Calculated properties

hexagonal Lu8Te in P-62m / DFT (r2SCAN) / reflectivity (450 nm) 54 % / reflectivity (550 nm) 52 % / reflectivity (633 nm) 53 % / reflectivity (650 nm) 52 %
cubic HfCuAuIn in F-43m / DFT (r2SCAN) / C11 159 GPa / C12 132 GPa / C44 64.4 GPa
trigonal YbMg2Sb2 in P-3m1 / r2SCAN+rVV10 / percentage of solar radiation absorbed by an opaque slab 67 % / daylight transmission at 10 nm thickness 58 % / spectral extent of optical hyperbolicity 0.00 eV / average interband ε₂ between 800 and 2500 nm 3.1
triclinic C16H12O3 in P-1 / r2SCAN+rVV10 / calculated band gap 2.54 eV
monoclinic Cs4AsF in C2/c / r2SCAN+rVV10 / V/N 43.9 Å^3/atom
K2PmYO4 in P2/m / hybrid DFT (HSE06) (remark: 4f levels left out) / calculated band gap 5.32 eV
BaSrAg in I4mm / DFT (r2SCAN) / reflectivity (450 nm) 41 % / reflectivity (550 nm) 53 % / reflectivity (633 nm) 64 % / reflectivity (650 nm) 63 %
tetragonal TiNi3Al2 in P4/mmm / DFT (r2SCAN) / ρ × λ (worst axis) 14.9 ×10⁻¹⁶ Ω m²
hexagonal tricopper antimonide (Cu3Sb) in P6_3/mmc / DFT (r2SCAN) / ħω_p (intraband, unscreened) 5.15 eV / minimum unscreened plasma energy over polarizations 4.99 eV / lowest plasmon energy 14.79 eV / plasmonic quality factor −ε_1/ε_2 at 633 nm 0.71 / percentage of solar radiation absorbed by an opaque slab 32 % / daylight transmission at 10 nm thickness 21 %
rhombohedral Sc2HfZr4 in R3m / DFT (r2SCAN) / enthalpy of formation 0.03 eV per atom
orthorhombic UCoB4 in Pbam / DFT (r2SCAN) / closest B–B contact distance 1.69 Å / shortest Co–B distance 2.23 Å / shortest U–B distance 2.59 Å
CsCuIrS3 in P21/m / DFT (r2SCAN) / N(E_F) with SOC 0.34 per eV per atom
monoclinic InZr3S6 in P2_1/m / DFT (r2SCAN) / shortest Zr–S distance 2.52 Å / shortest In–S distance 2.93 Å
monoclinic praseodymium titanate / DFT (r2SCAN) / 5d orbital population per Pr atom (occupied states) 1.2 / band center ε_5d − E_VBM of occupied Pr states -2.53 eV / 3d orbital population per Ti atom (occupied states) 2.0 / band center ε_3d − E_VBM of occupied Ti states -2.82 eV / 2p orbital population per O atom (occupied states) 4.9 / band center ε_2p − E_VBM of occupied O states -1.91 eV
Ag2CuAlO4 in P2/m / DFT (r2SCAN) / ⟨μ_spin(Cu)⟩ including induced moments 1.86 μ_B
Sr2AcRuO6 in P21/c / DFT (r2SCAN) / mean atoms-in-molecules (AIM) charge on Sr 1.61 e / mean atoms-in-molecules (AIM) charge on Ac 2.21 e / mean atoms-in-molecules (AIM) charge on Ru 2.15 e / mean atoms-in-molecules (AIM) charge on O -1.26 e
rhombohedral NaNi(CO3)2 in R-3 / r2SCAN+U / density of states at the Fermi level 0.17 per eV per atom
Pb2O3 in Cmcm / r2SCAN+rVV10 / electron effective mass along b 0.42 m0 / effective electron mass in the c direction 0.61 m0 / electron effective mass along the a axis 0.62 m0
orthorhombic Sc3RhInGa2Ge2 in Amm2 / DFT (r2SCAN) / principal EFG component V_zz at the Ga site -9.17 ×10²¹ V/m² / gallium electric field gradient (EFG) asymmetry parameter 0.37 / absolute value of the nuclear quadrupole coupling constant of gallium 37.9 MHz / highest nuclear quadrupole resonance frequency of gallium 19.4 MHz / principal EFG component V_zz at the Ge site -8.10 ×10²¹ V/m² / germanium electric field gradient (EFG) asymmetry parameter 0.07
rhombohedral Au2BiAs in R-3m / DFT (r2SCAN) / N(E_F) with SOC 0.39 per eV per atom
tetragonal tantalum digermanide (TaGe2) in P4/nmm / DFT (r2SCAN) / CIELAB lightness L* 70 / CIE 1976 a* coordinate 1 / colour coordinate b* -5 / chroma C* 5
orthorhombic Sc2GaAl in Pmma / DFT (r2SCAN) / reflectivity (450 nm) 57 % / reflectivity (550 nm) 59 % / reflectivity (633 nm) 61 % / reflectivity (650 nm) 61 %
tetragonal LaRhIrGa2 in I-4m2 / DFT (r2SCAN) / calculated band gap 0.00 eV
orthorhombic BaIn in Pmma / DFT (r2SCAN) / absolute value of the nuclear quadrupole coupling constant of indium 105 MHz / highest nuclear quadrupole resonance frequency of indium 16.3 MHz